First-principles data

We ran DFT-PBEsol on Ga2InSb2 (space group P-3m1) and found that its out-of-plane (c-axis) ρλ product is 20.96 10⁻¹⁶ Ω m². When CaSbO2Cl (space group P2_1/m) (biaxial ε∥ = +2%, (001) plane) is calculated with PBEsol+D3(BJ), the calculated min. direct gap is 3.656 eV. We ran PET-OMAD-S (machine-learned potential) on Zr5VC2N4 (space group P-6m2) and found that its min. optical phonon freq. at Γ (imag. as negative) is 69.42 cm-1. When Na2TlInF6 (space group R3) (+3% shear deformation between [0001] and [11-20]) is calculated with DFT-PBEsol, the E_strain is 0.573 meV/atom and the shearing stress is 0.374 GPa.